Computed values

At the DD-r²SCAN level, interstitial Co in monoclinic HfO2 (P21/c) (net spin 2 μB at charge +1 and 1 μB at charge 0, in a metastable form at charge +1) shows a mass-weighted structural difference ΔQ = (Σ m_i ΔR_i²)^½ between charge states +1 and 0 of 4.47 amu^½ Å and a ΔR_max between charge states +1 and 0 of 0.28 Å.
According to HSE06, a vacancy of Si in diamond cubic Si (Fd-3m) (net spin 1 μB at charge -1 and 0 μB at charge -2) (remark: the spin is unsure) has a mass-weighted structural difference ΔQ = (Σ m_i ΔR_i²)^½ between charge states -1 and -2 of 6.39 amu^½ Å and a ΔR_max between charge states -1 and -2 of 0.82 Å.